Simulation summary

HSE12s gives Co$_8$Pt (I4/mmm) (remark: doubtful: it relaxed to a cell whose proportions differ from the given one's by over 8%) a net magnetic moment of 1.89 μB/atom.
PBEsol gives Au$_3$Fe$_2$Ir$_2$Pt (Pmmm) a net magnetic moment of 1.05 μB/atom.
OFR2 predicts that Ga$_2$MnNi$_3$ (P$\bar{3}$m1) (spins up-up-down) has a net magnetic moment of 0.23 μB/atom.
WC gives B2 CoFe a net magnetic moment of 2.22 μB/atom. When it is measured, the saturation moment per atom is 2.42 μB (ordered alloy).
LDA gives CoSi$_2$TiY$_2$ (P$\bar{4}$m2) a net magnetic moment of 0.00 μB/atom.
r2SCAN gives CuO$_4$Pt (I4$_1$md) a net magnetic moment of 0.30 μB/atom.
HSE06 predicts that Ge$_2$Mn$_2$Tm (I4/mmm) (+3% biaxial strain in the (110) plane) has a net magnetic moment of 1.93 μB/atom.
HSE06 gives FeS$_4$V$_2$ (C2/m) (remark: doubtful: the cell isn't fully relaxed) a net magnetic moment of 1.14 μB/atom.
r2SCAN predicts that NbMnAl (P63/mmc) (spins ferromagnetic) has a net magnetic moment of 0.89 μB/atom.
MS-B86bl predicts that Co$_3$FeV$_2$ (C2) (remark: doubtful) has a net magnetic moment of 0.75 μB/atom.
HSE06 predicts that Br$_6$CoRu (C2/m) has a net magnetic moment of 0.37 μB/atom.
PBEsol predicts that CrCoPt6 (P4mm) (+2% biaxial strain in the (001) plane) has a net magnetic moment of 0.00 μB/atom.